First-principles data

## SnF4(001), reaction Sn* + 4 F* + 2 Hhfac(g) → Sn vacancy + SnF2(hfac)2(g) + 2 HF(g) at a top Sn atom (originally bonded to 6 F), in-plane supercell area: 1.65 nm2
ωB97M-V//r2SCAN+rVV10 results
remark: r2SCAN+rVV10 missed its lab check on which materials etch
overall reaction energy per atom removed: 3.50 eV

## bare C54-TiSi2(001), O atom (bonded to N, and to Ti of the surface) of intact adsorbed N2O, coverage 0.64 per nm²
r2SCAN on r2SCAN+rVV10 geometries results
remark: the thin slab distorts; the surface is metastable, as it has a lower form; at best metastable, as a reacted form is lower
Bader charge of O (ground state): -0.67 e
Bader charge of O (with the core hole, counting its charge): -0.46 e
adsorbate's gain of Bader electrons with the core hole (which overstates the charge transfer): 0.67

## tBuCOOH adsorbed on α-cristobalite SiO2(101) with 2.4 OSiMe3 and 2.4 OH per nm², molecular adsorption, coverage 0.61 nm⁻²
RPBE-D3//r2SCAN+rVV10 results
remark: not checked against measurements; one of several forms of this termination; at best metastable, as a reacted form is lower in r2SCAN+rVV10
adsorption energy (negative if bound): -0.62 eV

## non-crystalline Ga2O3, Ga atom (neighbours O at 1.83, 1.84 and 1.87 Å; H at 1.57 Å; nearest metal Ga at 2.87 Å; 1.57 Å from the defect) at interstitial H (charge -1; as H on metal; nearest metals Ga at 1.6 Å, Ga at 1.9 Å, Ga at 2.8 Å, Ga at 2.9 Å and Ga at 2.9 Å)
HSE06 ΔSCF on r2SCAN geometries results
remark: not checked against measurements; a learned potential made the glass; usually not the lowest form at this charge; without the cell's charged background, about 0.2 eV higher per unit of positive charge
core-level Ga 2p binding-energy shift (relative to its element's mean in the defect-free film): -0.15 eV